Simulation summary

Compound  System  Functional  Remark  Result
amorphous indium-gallium oxide (1:2 In:Ga)  Ga atom (bonded to 4 O at 1.83 to 1.90 Å), defect-free, melt-quenched sample 5  HSE06 on r²SCAN geometries  such values missed their lab check; a learned potential made the glass  quadrupole coupling C_Q of ⁷¹Ga 10.3 MHz
hydroxylated α-Al2O3(0001), with 15.3 bridging OH per nm²  band of the bend of OH bonded to two Al (mixed with the bend of OH bonded to two Al and Mo; the 2nd highest in wavenumber of 3 such; 5 modes per cell) at the reacting site after the step O-H* + O-MoF5* → (O)2MoF4* + HF (earlier: MoF6 binds at O-H and loses F as HF), 1.4 nm² cell  r²SCAN+rVV10  not checked against measurements; the product may have lower forms  infrared intensity (per cell, field normal to the surface) 31 km/mol